Relaxed structures from a DFT study of a Ga vacancy near the interface of Al2SiO5 on GaN(0001)

They can include metastable forms and reference structures, such as a clean host or a free molecule. Learned potentials proposed many of the starting structures, and made any amorphous part.

A periodic cell (Al60Ga149H8N150O152Si30, charge +1, net moment 4 μB), relaxed in HSE06:
549
Lattice="11.037 11.47 0 -11.92 11.47 0 0.5053 -0.5656 23.5528" pbc="T T T"
N -4.222 8.574 0.043
N 7.244 8.621 0.019
N -10.454 10.141 0.039
N -8.316 12.395 0.05
N 3.148 12.406 0.048
N -3.844 17.018 0.041
N 0.482 1.667 0.062
N 2.7 3.962 0.092
N -3.391 5.544 0.085
N -1.175 7.835 0.071
N 1.003 10.136 0.065
N -2.08 10.863 0.086
N 9.394 10.878 0.074
N 0.033 13.139 0.071
N 2.264 15.441 0.103
N -1.625 19.325 0.072
N 4.953 6.292 0.464
Ga -7.822 7.547 0.527
Ga -3.436 12.194 0.498
Ga 8.029 12.203 0.489
Ga -6.513 12.941 0.5
Ga 4.949 12.97 0.505
Ga -4.347 15.195 0.528
Ga -0.782 3.003 0.648
Ga 1.432 5.297 0.643
Ga -1.599 6.001 0.629
Ga -4.772 6.811 0.637
Ga 3.575 7.592 0.591
Ga -5.592 9.827 0.557
Ga 5.871 9.85 0.578
Ga -8.635 10.56 0.597
Ga 2.812 10.585 0.636
Ga 7.142 15.199 0.551
Ga 4.078 15.986 0.59
Ga 0.994 16.779 0.646
Ga -2.039 17.48 0.62
Ga -5.154 18.323 0.645
Ga 0.591 8.331 0.683
Ga -2.532 9.073 0.724
Ga -11.792 11.38 0.713
Ga -0.326 11.386 0.731
Ga -9.665 13.657 0.705
Ga 1.804 13.675 0.704
Ga -1.228 14.476 0.652
Ga -7.433 15.921 0.656
Ga 0.161 19.811 0.664
Ga -2.974 20.563 0.722
N -3.873 3.739 2.518
N -7.851 7.569 2.527
N 3.438 7.739 2.507
N -5.615 9.871 2.523
N 5.861 9.898 2.539
N -3.432 12.155 2.481
N 8.037 12.164 2.474
N -6.499 12.893 2.485
N 4.962 12.923 2.485
N -4.301 15.201 2.508
N -4.951 18.351 2.546
N -0.784 2.979 2.594
N 1.421 5.29 2.595
N -1.652 6.038 2.58
N -4.749 6.805 2.589
N 0.551 8.334 2.61
N -2.528 9.098 2.639
N -8.706 10.617 2.557
N 2.762 10.641 2.583
N -11.813 11.377 2.63
N -0.335 11.38 2.646
N -9.631 13.653 2.628
N 1.856 13.673 2.625
N -1.218 14.451 2.596
N -7.464 15.723 2.558
N 4.078 15.972 2.558
N 1 16.773 2.591
N -2.074 17.505 2.572
N 0.128 19.808 2.593
N -2.959 20.586 2.637
Ga -2.563 2.47 3.176
Ga 2.703 3.991 3.247
Ga -0.345 4.762 3.225
Ga -3.432 5.522 3.191
Ga -6.528 6.293 3.175
Ga -1.213 7.816 3.246
Ga -4.315 8.586 3.21
Ga 7.167 8.641 3.24
Ga -7.384 9.341 3.178
Ga 4.109 9.381 3.218
Ga -10.462 10.118 3.238
Ga -2.117 10.893 3.23
Ga 9.363 10.91 3.224
Ga -5.183 11.639 3.173
Ga 6.286 11.678 3.178
Ga -8.261 12.395 3.2
Ga 3.21 12.417 3.213
Ga -2.99 13.928 3.177
Ga -6.027 14.663 3.2
Ga 5.4 14.705 3.168
Ga 2.32 15.475 3.203
Ga -0.757 16.236 3.218
Ga -3.842 16.954 3.21
Ga 1.456 18.541 3.234
Ga -1.64 19.29 3.231
Ga 0.526 1.694 3.255
Ga 1.852 7.039 3.278
Ga 1.01 10.115 3.253
Ga 0.096 13.172 3.259
N -2.551 2.465 5.131
N -3.428 5.524 5.146
N -6.527 6.293 5.134
N -7.397 9.352 5.142
N -5.187 11.644 5.133
N 6.285 11.658 5.137
N -2.987 13.931 5.133
N -6.064 14.684 5.142
N 5.398 14.703 5.125
N 0.538 1.694 5.198
N 2.73 3.983 5.183
N -0.334 4.759 5.168
N 1.858 7.06 5.204
N -1.212 7.829 5.188
N -4.316 8.591 5.16
N 7.168 8.611 5.174
N 4.08 9.368 5.163
N -10.482 10.124 5.184
N 0.994 10.122 5.197
N -2.107 10.888 5.175
N 9.371 10.897 5.168
N -8.28 12.401 5.159
N 3.196 12.41 5.167
N 0.104 13.166 5.201
N 2.31 15.463 5.158
N -0.764 16.229 5.162
N -3.852 16.983 5.153
N 1.436 18.537 5.178
N -1.646 19.301 5.176
N 4.955 6.289 5.34
Ga 0.101 -0.09 5.831
Ga 2.31 2.195 5.82
Ga -0.79 2.976 5.792
Ga -3.877 3.737 5.77
Ga 4.509 4.466 5.763
Ga 1.426 5.27 5.822
Ga -1.661 6.037 5.785
Ga -4.766 6.801 5.773
Ga 6.757 6.811 5.757
Ga -7.828 7.571 5.798
Ga 3.619 7.598 5.798
Ga 0.547 8.348 5.842
Ga -2.554 9.1 5.804
Ga 8.942 9.109 5.801
Ga -5.641 9.862 5.794
Ga 5.837 9.878 5.81
Ga -8.714 10.616 5.82
Ga 2.755 10.633 5.833
Ga -0.342 11.382 5.836
Ga -3.429 12.157 5.798
Ga 8.047 12.164 5.797
Ga -6.516 12.907 5.786
Ga 4.957 12.932 5.786
Ga 1.874 13.686 5.818
Ga -1.224 14.448 5.791
Ga -4.306 15.2 5.786
Ga 4.076 15.984 5.774
Ga 1.001 16.746 5.795
Ga -2.083 17.508 5.782
Ga 0.122 19.814 5.824
N -0.783 2.977 7.739
N -3.877 3.734 7.721
N 4.503 4.503 7.723
N -1.649 6.04 7.724
N -4.773 6.801 7.723
N 6.714 6.801 7.715
N -7.831 7.568 7.742
N 3.638 7.572 7.747
N 8.935 9.097 7.75
N -5.65 9.869 7.747
N -3.422 12.159 7.745
N 8.055 12.159 7.744
N -6.533 12.926 7.73
N 4.942 12.934 7.731
N -1.221 14.448 7.739
N -4.313 15.203 7.729
N 4.064 15.984 7.725
N 0.998 16.748 7.741
N -2.084 17.511 7.721
N 0.089 -0.095 7.793
N 2.304 2.2 7.783
N 1.432 5.277 7.758
N 0.563 8.362 7.79
N -2.55 9.096 7.755
N 5.827 9.874 7.755
N -8.728 10.614 7.784
N 2.746 10.621 7.793
N -0.352 11.377 7.798
N 1.865 13.677 7.783
N 0.128 19.83 7.775
Ga -3.429 5.534 8.309
Ga -3.863 17.005 8.308
Ga 0.521 1.696 8.393
Ga -2.544 2.475 8.376
Ga 2.75 4.002 8.389
Ga -0.333 4.759 8.362
Ga -6.534 6.283 8.399
Ga 4.946 6.283 8.382
Ga 1.883 7.063 8.397
Ga -1.209 7.825 8.37
Ga -4.325 8.583 8.372
Ga 7.159 8.584 8.36
Ga -7.404 9.329 8.431
Ga 4.067 9.335 8.433
Ga -2.128 10.87 8.425
Ga 9.35 10.871 8.424
Ga -5.2 11.662 8.352
Ga 6.276 11.672 8.352
Ga -8.277 12.391 8.407
Ga 3.2 12.398 8.414
Ga 0.084 13.168 8.394
Ga -2.979 13.942 8.377
Ga -6.094 14.713 8.359
Ga 5.381 14.721 8.364
Ga 2.313 15.478 8.39
Ga -0.763 16.231 8.354
Ga 1.45 18.532 8.384
Ga -1.642 19.297 8.363
Ga -10.487 10.138 8.466
Ga 0.988 10.14 8.48
N -3.41 5.546 10.233
N -3.848 17.018 10.232
N -2.533 2.492 10.335
N -0.319 4.754 10.307
N 4.936 6.262 10.344
N 1.886 7.058 10.326
N -1.176 7.811 10.305
N -4.338 8.574 10.315
N 7.141 8.567 10.296
N -5.208 11.695 10.276
N 6.267 11.698 10.274
N -2.97 13.962 10.335
N -6.106 14.735 10.302
N 5.371 14.736 10.309
N -0.752 16.225 10.303
N 1.453 18.528 10.316
N -1.613 19.284 10.299
N 0.5 1.693 10.355
N 2.734 4.006 10.352
N -6.543 6.26 10.356
N -7.407 9.302 10.385
N 4.065 9.302 10.382
N -2.17 10.863 10.398
N 9.305 10.86 10.399
N -8.281 12.391 10.373
N 3.196 12.389 10.381
N 0.062 13.162 10.357
N 2.297 15.475 10.357
N -10.504 10.172 10.479
N 0.974 10.17 10.494
Ga -4.323 15.264 10.846
Ga -2.089 17.51 10.843
Ga 2.285 2.206 10.875
Ga -3.885 3.793 10.854
Ga -1.655 6.038 10.851
Ga -4.764 6.777 10.884
Ga 6.714 6.777 10.881
Ga -5.636 9.889 10.922
Ga 5.842 9.882 10.89
Ga -6.517 12.939 10.933
Ga 4.959 12.94 10.94
Ga 1.844 13.677 10.887
Ga 0.991 16.774 10.947
Ga 0.14 19.794 10.941
Ga -0.783 3.006 10.972
Ga 4.496 4.509 11.019
Ga 1.424 5.3 10.951
Ga 0.573 8.324 10.955
Ga -2.567 9.025 11.004
Ga 8.907 9.02 10.995
Ga -0.439 11.409 11.048
Ga 11.039 11.407 11.038
Ga -3.478 12.187 10.961
Ga 7.995 12.187 10.962
Ga -1.218 14.477 10.971
Ga 4.055 15.978 11.037
Ga -7.843 7.523 11.106
Ga 3.634 7.522 11.1
Ga -8.67 10.598 11.096
Ga 2.811 10.598 11.114
H -2.419 8.706 12.495
H -2.907 20.135 12.481
O 5.995 10.313 12.606
O -5.495 10.362 12.637
O 2.228 2.09 12.737
O -3.915 3.827 12.702
O -1.699 5.671 12.695
O -4.639 6.404 12.668
O 1.786 13.554 12.748
O -4.355 15.299 12.694
O -2.13 17.135 12.685
O -5.086 17.876 12.669
O 1.158 5.465 12.844
O 0.92 8.183 12.778
O -3.577 12.553 12.829
O 7.894 12.555 12.832
O -6.467 13.298 12.792
O 5.007 13.291 12.801
O 0.737 16.935 12.844
O 0.521 19.663 12.753
O -0.406 0.381 12.887
O -0.38 3.161 12.877
O 4.152 4.167 12.884
O 3.535 7.083 12.875
O -8.206 10.493 12.869
O 3.279 10.479 12.886
O -0.85 11.844 12.9
O -0.813 14.626 12.874
O 3.709 15.631 12.903
O 3.115 18.55 12.884
Al -4.808 13.735 13.406
Al 6.662 13.733 13.419
Al 0.606 1.778 13.495
Al -0.354 4.835 13.481
Al -3.296 5.431 13.498
Al 0.165 13.241 13.511
Al -0.778 16.302 13.465
Al -3.73 16.906 13.484
Al -8.059 13.725 13.579
Al 3.417 13.713 13.599
Al 2.109 6.685 13.76
Al 1.7 18.132 13.779
Al -2.43 11.652 13.892
Al 9.055 11.655 13.878
O -3.355 10.087 14.023
O 8.128 10.099 14.012
Si -5.038 10.068 14.116
Si 6.443 10.074 14.092
Si 0.524 8.831 14.21
Si 0.102 20.297 14.177
Al -5.134 7.038 14.266
Al 6.361 7.046 14.277
Si 4.251 4.786 14.404
O -10.16 10.218 14.438
O 1.318 10.212 14.446
Si -8.634 10.829 14.361
Si 2.85 10.815 14.383
Si 3.824 16.239 14.43
O -1.005 8.896 14.539
O -1.434 20.378 14.454
O -3.363 7.037 14.609
O -5.557 8.636 14.615
O 5.953 8.648 14.641
O -3.783 18.513 14.589
O -8.462 12.396 14.654
O 3.002 12.384 14.667
O 5.521 5.624 14.822
Al 8.832 8.641 14.835
O 5.107 17.07 14.828
O -2.733 4.487 14.873
Al -2.672 8.634 14.879
O -3.198 15.956 14.864
O 2.907 5.508 15.046
O 1.135 7.547 15.091
O 6.015 11.193 15.139
O -4.799 13.808 15.084
O 6.68 13.873 15.093
O -7.846 14.743 15.102
O 3.647 14.729 15.124
O 2.495 16.98 15.08
O 0.693 19.012 15.073
O 0.77 1.694 15.165
O -5.434 11.145 15.223
O 0.314 13.157 15.183
O -0.735 16.703 15.238
O -0.295 5.248 15.26
O -2.23 12.205 15.478
O 9.283 12.207 15.464
O -7.956 10.298 15.816
O 3.54 10.285 15.833
Si -1.721 4.759 16.02
Si -2.164 16.211 15.995
Al 0.079 6.764 16.442
O -2.977 9.198 16.449
O 8.645 9.218 16.421
Al -0.348 18.206 16.426
Al 1.022 0.793 16.548
Al -6.388 11.14 16.638
Al 5.158 11.106 16.629
Al 0.607 12.28 16.576
Si -5.252 13.882 16.57
Si 6.222 13.908 16.581
Al 3.167 13.845 16.709
Al -8.358 13.862 16.675
O -1.389 3.363 16.835
O -6.646 12.997 16.836
O 4.861 12.984 16.826
O -1.833 14.824 16.807
O 1.744 3.491 16.889
Al 2.727 5.033 16.872
O -10.749 10.55 16.875
O 0.758 10.566 16.887
O 1.313 14.963 16.903
Al 2.321 16.483 16.942
O -2.213 17.567 16.925
O -1.786 6.112 16.951
Al -2.459 12.801 17.03
Al 9.037 12.83 17
O 6.121 15.349 17.241
O -5.349 15.354 17.16
O -9.267 12.43 17.27
O 2.234 12.439 17.3
O 1.456 6.172 17.408
O -0.321 8.149 17.435
Al -8.881 10.615 17.352
Al 2.652 10.637 17.387
O 1.02 17.638 17.405
O -0.783 19.588 17.413
O 3.891 6.664 17.512
O 6.767 6.822 17.52
O 7.336 13.095 17.54
O -4.166 13.111 17.586
Al -0.226 14.707 17.636
Al 0.223 3.227 17.655
O 3.943 3.893 17.687
O 6.546 10.173 17.729
O 3.437 18.003 17.66
O -4.779 6.76 17.791
Si 8.143 9.711 17.816
O 3.523 15.302 17.751
O -0.186 1.382 17.861
Si -3.336 9.686 17.891
O -4.935 10.155 17.935
O -0.625 12.862 17.873
Si 0.393 9.427 17.996
Si -0.07 20.862 17.975
Al -3.044 6.721 18.239
Si 5.35 6.983 18.234
O 2.027 9.052 18.199
O -7.318 10.755 18.177
O 4.212 10.808 18.198
O -2.529 11.169 18.213
O 8.926 11.19 18.23
Al -3.464 18.231 18.151
O 1.566 20.495 18.164
Al 2.442 7.321 18.395
Al 1.979 18.765 18.437
Si -6.195 6.795 18.523
Al -6.425 15.542 18.483
Al 5.063 15.48 18.61
O 8.407 8.446 18.813
O -3.004 8.416 18.852
O -0.591 15.65 19.045
O -0.151 4.092 19.11
O 5.037 8.309 19.094
Al -6.18 9.862 19.138
Al 5.456 10.062 19.182
O -0.221 10.219 19.226
Al 10.312 11.615 19.247
O -0.683 21.651 19.206
O -2.628 5.299 19.268
O 5.406 5.664 19.294
O -6.641 8.181 19.272
Al -1.177 11.635 19.26
O -3.098 16.826 19.265
Al 7.105 13.192 19.397
O -2.693 14.081 19.411
O -2.307 2.543 19.476
Al -4.354 13.409 19.462
Si -1.687 4.086 19.647
Si -2.104 15.626 19.619
O 4.882 16.982 19.566
O 5.751 14.256 19.661
O -5.783 14.418 19.659
O 2.21 6.918 20.011
O 6.641 11.544 19.968
O 1.661 18.446 20.057
O -4.429 11.852 20.285
O -0.779 0.905 20.894
O -5.993 10.036 20.927
O -1.222 12.415 20.899
Al 5.594 6.037 21.003
O 5.357 9.992 21.054
O -1.708 15.34 21.243
O 1.427 2.575 21.323
O -1.302 3.828 21.274
O 2.389 4.711 21.323
O -2.044 7.222 21.318
O -5.111 7.474 21.322
O 6.371 7.54 21.306
O -8.483 9.125 21.346
O 8.052 9.871 21.341
O -10.171 11.107 21.301
O 1.305 11.101 21.335
O 0.995 14.051 21.334
O 1.913 16.201 21.326
O -2.487 18.796 21.304
O 2.919 9.031 21.39
O -3.369 9.769 21.375
O 7.234 13.436 21.352
O -7.338 13.899 21.44
O -4.2 14.008 21.359
O 4.178 14.077 21.439
Al -2.026 2.155 21.52
Al -5.819 5.861 21.526
O 0.414 6.054 21.482
Si 2.406 6.344 21.499
Al -6.829 8.452 21.53
O 0.249 8.643 21.463
Si -4.598 10.783 21.471
Si 6.753 10.796 21.47
Al -2.463 13.691 21.518
Si 5.809 14.396 21.523
O 6.256 15.941 21.506
O -0.09 17.52 21.501
Si 1.979 17.831 21.506
O 3.615 18.171 21.533
O -0.15 20.118 21.461
Al 0.504 4.224 21.602
O 4.083 6.7 21.588
Si -5.788 14.485 21.581
Al 0.065 15.718 21.62
Al -3.514 8.067 21.694
Al 7.963 8.156 21.674
Al 4.583 8.489 21.655
O -5.792 16.093 21.724
Al 0.837 0.995 21.759
Al 3.076 3.172 21.803
Si -9.913 9.611 21.817
Si 1.518 9.599 21.847
Al 0.392 12.475 21.766
Al 2.626 14.678 21.813
Si -0.564 7.303 21.876
Si -1.005 18.803 21.873
H -2.923 4.997 22.62
H -1.579 10.217 22.622
H 9.902 10.237 22.61
H 3.596 11.839 22.583
H -7.856 11.86 22.584
H -3.33 16.475 22.577
N -4.705 11.11 23.247
N 6.735 11.125 23.248
N -1.997 1.938 23.422
N 2.322 6.526 23.382
N -2.445 13.405 23.416
N -5.623 14.155 23.448
N 5.886 14.16 23.427
N 1.889 18.004 23.384
N 0.228 4.177 23.526
N -5.993 5.714 23.537
N -6.813 8.757 23.478
N 4.637 8.768 23.541
N -0.217 15.649 23.537
